When PdLi2H4 (space group I4/mmm, no. 139) (+1.5% biaxial strain in the (001) plane) is calculated with DFT (PBE), the lowest zone-center optical phonon frequency (negative if imaginary) is 192.3 cm-1 and the average high-frequency dielectric constant is 4.690.